DFT results

Formula, Symmetry, System, Functional, Remark, Result
NaH, Fm-3m, "-2.25% biaxial strain in the (001) plane, other dimensions held", PET-OMAD-S (machine-learned potential), -, strain energy 2.399 meV/atom; mean in-plane stress σ∥ (positive = tensile) -1.298 GPa
4H-SiC, -, +2% strain applied along the [112̄0] axis, LAK, -, strain energy 6.317 meV/atom; uniaxial stress σ (positive in tension) 9.684 GPa
SrZrO₃, Imma, "(001) biaxial strain, ε = -0.8%", PET-OMat-S+D3(BJ) (machine-learned potential), -, strain energy 1.545 meV/atom; mean in-plane stress σ∥ (positive = tensile) -2.256 GPa
Ba3ZrTi2O9, Amm2, +1% biaxial strain in the (001) plane, r2SCAN+D3(BJ)-ATM, -, strain energy 2.933 meV/atom; mean in-plane stress σ∥ (positive = tensile) 3.437 GPa
Ti₄CN₃, Cmmm, "(100) biaxial strain, ε = -0.5%", GFN1-xTB (tight binding), -, strain energy 0.444 meV/atom; mean in-plane stress σ∥ (positive = tensile) -2.115 GPa
Cs₄BiTaF₁₂, P3̄m1, -3% strain applied along the [11̄00] axis, SevenNet-0+D3(BJ) (machine-learned potential), -, strain energy 1.149 meV/atom; uniaxial stress σ (positive in tension) -0.554 GPa
CsRbOs₄O₁₂, I4̄m2, "(001) biaxial strain, ε = -3%", MACE-MPA-0 (machine-learned potential), doubtful, strain energy 16.14 meV/atom; mean in-plane stress σ∥ (positive = tensile) -5.905 GPa
SnGe₂Si₂, Cm, "(001) biaxial strain, ε = +0.5%", SevenNet-0 (machine-learned potential), -, strain energy 0.302 meV/atom; mean in-plane stress σ∥ (positive = tensile) 0.406 GPa
In₂Ga₂AlN₅, C222₁, -1% strain applied along the [010] axis, GFN1-xTB (tight binding), -, strain energy 0.326 meV/atom; uniaxial stress σ (positive in tension) -0.737 GPa
W₃MoO₁₂, I4mm, "uniaxial strain ∥ [001]: +1.6%, transverse dimensions constant", PET-OMat-S (machine-learned potential), -, strain energy 2.248 meV/atom; uniaxial stress σ (positive in tension) 2.958 GPa
Fe₂PtNi₅, Pmmm, -3% biaxial (001) strain at constant perpendicular cell length, EAM (force field), -, strain energy 25.93 meV/atom; mean in-plane stress σ∥ (positive = tensile) -13.17 GPa
CdI₂, -, "two-dimensional (2D) nanosheet, both in-plane lattice constants changed by +1.5%", GGA-PBEsol, -, strain energy 2.125 meV/atom; avg. in-plane σ2D (tension > 0) 0.510 N/m
HfZrO₄, P2₁, "(100) biaxial strain, ε = +1.6%", PET-OMAD-S (machine-learned potential), -, strain energy 6.891 meV/atom; mean in-plane stress σ∥ (positive = tensile) 5.881 GPa
γ-CuBr, F4̄3m, +0.8% strain applied along the [110] axis, PET-MAD-S 1.6 (machine-learned potential), -, strain energy 0.135 meV/atom; uniaxial stress σ (positive in tension) 0.251 GPa
In₃NPAs, Imm2, sheared by +6.75% between the [010] and [001] axes, SCAN, -, strain energy 13.90 meV/atom; shear stress τ 2.902 GPa
WCrO₆, P4/mmm, "(001) biaxial strain, ε = -3%", MACE-MPA-0 (machine-learned potential), -, strain energy 31.56 meV/atom; mean in-plane stress σ∥ (positive = tensile) -14.40 GPa
Ti3W4, Fmmm, -0.8% uniaxial strain along [001], EAM (force field), -, strain energy 0.817 meV/atom; uniaxial stress σ (positive in tension) -2.025 GPa
Ge₂SiP₃, -, "two-dimensional (2D) nanosheet, both in-plane lattice constants changed by +4.5%", GGA-PBE, -, strain energy 36.47 meV/atom; avg. in-plane σ2D (tension > 0) 3.760 N/m
Mg₄Ge₂SnSiN₈, P1, sheared by +1.5% between the [001] and [100] axes, PET-MAD-S 1.6 (machine-learned potential), -, strain energy 0.765 meV/atom; shear stress τ 1.381 GPa
Ag₂BiPO₆, R3, "uniaxial strain ∥ [0001]: +2.4%, transverse dimensions constant", LDA, -, strain energy 1.424 meV/atom; uniaxial stress σ (positive in tension) 2.082 GPa
Mg₂Al₅, I4/mmm, -1.2% strain applied along the [110] axis, PET-OMAD-S (machine-learned potential), -, strain energy 0.586 meV/atom; uniaxial stress σ (positive in tension) -0.896 GPa
RuCo, P3m1, +1.6% strain applied along the [0001] axis, MACE-MPA-0 (machine-learned potential), -, strain energy 3.742 meV/atom; uniaxial stress σ (positive in tension) 5.893 GPa
BaZnOS, Cmcm, -3% strain applied along the [100] axis, r2SCAN+D3(BJ)-ATM, -, strain energy 6.019 meV/atom; uniaxial stress σ (positive in tension) -3.339 GPa
WAl4, Cm, "+1% biaxial strain in the (010) plane, other dimensions held", GGA-PBE, -, strain energy 2.809 meV/atom; mean in-plane stress σ∥ (positive = tensile) 2.760 GPa